When the reaction O-SiMe3* + Al2Me6 → O-Al2Me5* + SiMe4 (inhibitor's displacement; following O-H* + SiMe3(NMe2) → O-SiMe3* + HNMe2; the grafted Si is bonded to one O of the surface) on hydroxylated (101) surface of α-cristobalite SiO2, 4.9 OH nm⁻², all single silanols (slab model with a 1.63 nm² lateral cell) is calculated with ωB97M-V//r2SCAN+rVV10 (remark: not checked against measurements), the adsorption energy prior to reaction, negative for binding is -0.85 eV, the reaction energy with both reactants and products at infinite separation is -0.48 eV, the E_rxn at the most stable site found (separated products vs. separated reactants) is -0.78 eV, the reaction energy to the adsorbed product state, referenced to the separated reactants, before desorption is -1.03 eV and the energy of desorption of the gaseous product is 0.55 eV. When the intrinsic stacking fault (ISF) on (111) in GaP (F-43m) (spacing between periodic images d = 44 Å) is calculated with TASK on r2SCAN geometries (remark: not checked against measurements), the calculated BGN is 0.029 eV, the VBM shift relative to the perfect crystal is 0.020 eV and the E_CBM − E_CBM(perfect crystal) is -0.008 eV. When the gas-phase reaction AlH(N(CH3)2)2 → AlH(N(CH3)2)(CH3N) + CH3 is calculated with a collision-limit estimate on r2SCAN-D4//PBE0-D3(BJ) with Lindemann falloff (remark: not checked against measurements), the lg(k_upper / s⁻¹) at 300 °C, 100 Pa of N2 is -9.7. We ran hybrid DFT (HSE06) on BaCd11 (I41/amd) (after r2SCAN structural relaxation) and found that its ⟨vF⟩ is 9.10 ×10⁵ m/s. When the gas-phase dissociative ionization e⁻ + ZrCl(NMe2)2 → Zr(NMe2)2⁺ + Cl + 2 e⁻ is calculated with r2SCAN-D4//ωB97X-D3(BJ) (remark: not checked against measurements), the thermochemical reaction threshold ΔE(0 K) is 10.91 eV. When a Si vacancy near the interface of SiO2 on the polar faces of 4H-SiC (3.2 Å into the 4H-SiC from interface 1, the Si face, (0001), of 4H-SiC against SiO2) is calculated with hybrid DFT (HSE06) (remark: one site in one model; shallow levels aren't counted; the defect moves or rebonds away from this site), the stable charge state q at EF = EV (4H-SiC) is 2 e and the equilibrium defect charge with EF aligned to the bottom of the conduction band of 4H-SiC is -3 e. We ran CCSD(T)//ωB97X-D3(BJ) on gaseous Cu(vtms) (name: (vinyltrimethylsilane)copper) (remark: not checked against measurements) and found that its ionisation energy (vertical) is 5.92 eV, its first adiabatic ionization energy (cation relaxes to a rearranged structure) is 5.36 eV, its vertical EA is 0.49 eV, its AEA (anion consists of loosely bound fragments) is 1.03 eV and its VDE (anion optimizes to a loose complex of fragments) is 1.45 eV. When the aqueous cleavage of the Hf-N bond of Hf(NH2)3-NHHf(NH2)3 (a cluster model of a nitrogen-rich nitride of Hf) by H2O2 (keeping its O-O bond) (3 extra explicit H2O, [etchant] = 1 M, incoming ligand coordinates to the metal first) is calculated with ωB97M-V/SMD//B3LYP-D4 (remark: this method missed its lab check; includes the metal's uptake of water; the metal may hold too few waters; forms with a further bridge, which can be much lower, were left out), the reactant complex (RC) electronic energy relative to infinitely separated reactants is -450.8 kJ/mol, the relative electronic energy of TS1 (Hf–O bond forming, separated reactants = 0) is -438.7 kJ/mol, the relative electronic energy of IM1 with the bond uncleaved and a new non-water group on the metal center (separated reactants as zero) is -522.0 kJ/mol, the relative electronic energy of TS2 (Hf–O bond forming, separated reactants = 0) is -497.5 kJ/mol, the ΔE_elec (separated reactants → Int2, bond intact, new metal-bound group other than H2O) is -600.4 kJ/mol and the ΔEel of the Hf–N bond-breaking transition state TS3 vs. separated reactants is -549.6 kJ/mol. We ran DFT (r2SCAN) on an O atom (bonded to 1 Ga and 2 Zn; 2.85 Å from the defect) at interstitial H (charge -1; as a hydroxyl; nearest metals Zn at 2.4 Å, Zn at 2.4 Å, Ga at 2.7 Å, In at 3.0 Å and Zn at 3.4 Å) in low-density amorphous InGaZnO4 (5.24 g/cm³) (remark: not checked against measurements; a learned potential made the glass; metals trap two of the electrons, and in HSE06 such forms are almost never as stable as charge +1; includes a lasting rearrangement of the glass; without the cell's charged background, about 0.2 eV higher per unit of positive charge; with the core hole its sign may differ) and found that its initial-state O 1s binding energy relative to the average for oxygen in the defect-free film is -0.60 eV and its defect-induced initial-state shift in the O 1s binding energy of the same atom is -0.46 eV. When an isolated neutral S–Nb atom pair (lowest electronic state found, head-on collision, vs. center-of-mass energy) is calculated with scalar-relativistic ωB97M-V (remark: not checked against measurements), the closest-approach distance at 1000 eV is 0.535 Å and the closest-approach distance at 3000 eV is 0.3637 Å. We ran rev-vdW-DF2 on the decomposition of adsorbed cyclo[C(CH2CH3)(SiI2)CHCHCHCH] to adsorbed cyclo[C(CH2CH3)(SiI)CHCHCHCH] and adsorbed I on Si-terminated IrSi(011) (cell axes b < a < c) (remark: this method missed its lab check) and found that its activation energy from the adsorbed reactant is 0.14 eV. When the reaction Al(CH3)2* + MoCl4* → Al(CH3)2Cl* + MoCl3* on Mo(111) is calculated with rev-vdW-DF2 (remark: this method puts whole depositions too far uphill), the energy of reaction with all species adsorbed separately is -2.04 eV. We ran r2SCAN+rVV10 on polar o-Hf0.5Zr0.5O2 with 6.25% of the cations replaced by Sr and 3.12% of the O sites left vacant as compensation ((111) film, -2% epitaxial strain, one Hf15Zr15Sr2O62 SQS supercell) and found that its density is 8.098 g/cc and its effective polar vibrational mode frequency is 293 cm^-1. When interstitial H at the coincidence interface of NiAl(110) with two sheets of graphene (most stable interstitial site, one solute atom per 1.04 nm², matched at 9:20 surface cells, rotated by 30°, graphene strained by 0.8% and -1.2%) is calculated with r2SCAN+rVV10 (remark: not checked against measurements; an idealized interface, with no sites tried inside the graphene), the segregation energy relative to an interstitial site in bulk NiAl (negative = favourable) is -1.21 eV. When the gas-phase reaction Al(C2H5)2F → AlH(C2H5)F + C2H4 is calculated with ωB97M(2)//PBE0-D3(BJ) (remark: the same calculation in ωB97M-V missed its lab check on main-group barriers), the activation enthalpy at 298 K (one step) is 148.4 kJ/mol. We ran r2SCAN-D4//ωB97X-D3(BJ) on the gas-phase dissociation ZrEtCl → ZrCl + C2H5 (remark: not checked against measurements; a ground state's spin is unsure) and found that its bond dissociation energy (BDE) at 0 K is 2.78 eV. When (N2)_i in amorphous In–Ga–Zn–O (In:Ga:Zn = 3:1:2) (site next to a void, relaxing at q = 0 to an N2 molecule with one N–Zn bond of 2.27 Å and no metal bond on the other N, Fermi level at the CBM, referenced to gas-phase N2) is calculated with HISS (remark: a learned potential made the glass; not checked against measurements; without dispersion; one site in one model), the defect formation energy, q = 0 is 1.30 eV. When a defect pair of a H interstitial and the O vacancy in HfSiO4 (I41/amd) (charge -2, spin 1/2, about C1 symmetry, nucleus: Hf with 1 H at 2.02 Å and 7 O at 2.09 to 2.33 Å, 3.13 Å from the atom with the most spin) is calculated with hybrid DFT (HSE06), the ∫(ρ↑ − ρ↓) dV over the atom's Voronoi cell is 0.176 electrons, the PAW-sphere s spin population of the atom is 0.003 electrons, the site-projected net spin of p character (PAW sphere) is 0.004 electrons and the d-orbital spin population in the atom's PAW sphere is 0.147 electrons. When gaseous [CuCl]2 (name: copper monochloride dimer) is calculated with ωB97X-D3(BJ), the E_ZPE is 0.080 eV. We ran RPA@PBEsol//r2SCAN+rVV10 on nitrogen atom bound to the bare tantalum(110) surface (adsorbate density 0.81 nm^-2) (remark: not checked against measurements) and found that its adsorption energy, negative when adsorption is favourable is -7.83 eV. We ran HSE06-D3(BJ)//r2SCAN+rVV10 with a CCSD(T) cluster correction on the reaction H* + Cl* → HCl(g) (recombinative desorption) at neighbouring atoms of two dimers in one row (Si-H and Ge-Cl) on hydrogen-passivated (2×1) reconstruction of the silicon (001) surface, outside the reaction site (slab model with a 2.36 nm² lateral cell) (remark: not checked against measurements) and found that its reaction energy ΔE before by-product desorption, products adsorbed is 2.71 eV. We ran scalar-relativistic LDA on an isolated neutral Co–I atom pair (spin treatment: unrestricted, state: lowest found) (remark: unlike r2SCAN's) and found that its excess of α over β electrons at an interatomic distance of 0.35 Å is 2. We ran ωB97M-V//PBE0-D3(BJ) on the gas-phase reaction SiF3(Me-amd) → SiF2(Me-amd) + F (Me-amd: N,N'-dimethylacetamidinato) and found that its BDE at 298 K is 676.0 kJ/mol, its ΔG (298 K, 1 bar) is 629 kJ/mol, its ΔG (500 K, 1 bar) is 597 kJ/mol and its ΔG (700 K, 1 bar) is 566 kJ/mol. When a surface O atom (bonded to 2 H and Hf; 0.2 Å above the adsorbate-free surface's top heavy atom) beside intact adsorbed HfI4 on OH-terminated m-HfO2(-111) (terminal OH: 2.3 nm⁻², bridging OH: 2.3 nm⁻²) (0.76 nm⁻² coverage) is calculated with HSE06 ΔSCF on r2SCAN+rVV10 geometries (remark: its lab check passed, but had no case like this; at best metastable, as a reacted form is lower; a bond of the surface opens), the EB(O 1s) (adsorbate-free surface E_vac = 0, calibrated to one experimental line) is 539.34 eV and the XPS chemical shift of O 1s from the substrate component is 4.14 eV. We ran LAK on r2SCAN geometries on Ge (Fd-3m) with Bi on 1.85% of the Ge sites (8.1×10²⁰ cm⁻³) (periodic array of neutral dopants, at the undoped r2SCAN lattice, no spin-orbit coupling, conduction band edge taken at L) (remark: the same calculation in HSE06 missed its lab check) and found that its shift of the absorption onset to higher energy on filling the rigid bands of the undoped host with as many electrons is 0.397 eV, its electron effective mass from the plasma frequency (undoped host, rigid bands, same n) is 0.188 m_e and its ħω_p (unscreened, undoped host in the RBA, equal electron density) is 2.44 eV. We ran ωB97M-V//PBE0-D3(BJ) on the gas-phase reaction Si2H6 → SiH3SiH2 + H (remark: not checked against measurements) and found that its heat of reaction, ΔH, at 298 K is 374.2 kJ/mol. When the reaction AlH3(N(CH3)3)(g) + 1/2 [RhCl(CO)2]2(g) → Rh(s) + AlCl(g) + N(CH3)3(g) + 2 CO(g) + 3/2 H2(g) is calculated with ωB97M(2) with measured sublimation enthalpies (remark: the same calculation in ωB97M-V missed its lab check), the enthalpy of reaction at 298 K is 1.63 eV. When an O atom (bonded to 1 In and 2 Ga; to 1 In and 3 Ga without the defect; 3.88 Å from the defect) at interstitial H (charge -1; as a hydroxyl; nearest metals Ga at 2.3 Å, Zn at 2.5 Å, Ga at 2.8 Å, Zn at 2.8 Å and Ga at 2.9 Å) in amorphous indium gallium zinc oxide with an atomic ratio of In:Ga:Zn = 1:3:2 is calculated with LAK on r2SCAN geometries (remark: such values missed their lab check; a learned potential made the glass; metals trap two of the electrons, and in HSE06 such forms are almost never as stable as charge +1; the sign means little, as η is near 1), the ¹⁷O quadrupolar coupling constant C_Q is -1.41 MHz. We ran transition-state theory on optB88-vdW//r2SCAN+rVV10 on the reaction N-H* + HfCp2Cl2 → N-Hf(C5H5)Cl2* + CpH (with that N pulled off the surface, so that the unit has no bond to the surface; HfCp2Cl2 = dichlorobis(cyclopentadienyl)hafnium) on AlN(0001) with θ(NH2) = 0.75 and θ(NH3) = 0.25 per top-layer Al atom (1.00 nm² surface unit cell, gas-phase pressure of 10 Pa) (remark: r2SCAN+rVV10 missed its lab check on sticking probabilities; a higher saddle may lie on the way; a lower path may exist; a product has no bond to the surface, and might desorb; the polar slab has an unscreened field; with estimated vibrations) and found that its lg(r_net / s⁻¹) per site, competing pathways excluded, T = 150 °C is -23.3, its lg(r_net / s⁻¹) per site, competing pathways excluded, T = 250 °C is -19.1, its lg(r_net / s⁻¹) per site, competing pathways excluded, T = 350 °C is -16.2 and its lg(r_net / s⁻¹) per site, competing pathways excluded, T = 450 °C is -14.1. We ran HSE06 on r2SCAN geometries on an In atom (bonded to 5 O at 2.11 to 2.38 Å) in amorphous In-Ga-Zn oxide (In:Ga:Zn = 2:1:2) (defect-free, quenched sample 4) (remark: such values missed their lab check, which had only other elements; a learned potential made the glass) and found that its ¹¹⁵In C_Q is -223 MHz. When an adlayer of SiCl on Si-terminated PtSi(011) (axes b < a < c) (1.58 nm² cell) is calculated with optB88-vdW//rev-vdW-DF2 (remark: not checked against measurements), the integral formation energy per adsorbate at 0.6 nm⁻² coverage, vs. SiH4(g), HCl(g) and H2(g) is -1.20 eV, the integral formation energy per adsorbate at 2.5 nm⁻² coverage, vs. SiH4(g), HCl(g) and H2(g) is -1.34 eV, the integral formation energy per adsorbate at 3.8 nm⁻² coverage, vs. SiH4(g), HCl(g) and H2(g) is -1.30 eV, the integral formation energy per adsorbate at 6.3 nm⁻² coverage, vs. SiH4(g), HCl(g) and H2(g) is -1.30 eV, the integral formation energy per adsorbate at 8.2 nm⁻² coverage, vs. SiH4(g), HCl(g) and H2(g) is -1.23 eV and the integral formation energy per adsorbate at 8.9 nm⁻² coverage, vs. SiH4(g), HCl(g) and H2(g) is -1.15 eV. We ran ωB97X-D3(BJ) on the gas-phase protolysis WH2Cp2 + N2H4 → WH2(NH2NH)Cp + CpH and found that its W-N distance (new bond, first product) is 1.94 Å, its Mayer bond order (MBO) of the newly formed W–N bond in the first product is 1.45, its Hirshfeld partial charge on the W atom of the first product is 0.23 e, its r_H–C (new bond in product 2) is 1.11 Å and its H-C Mayer BO (bond formed, product 2) is 0.92.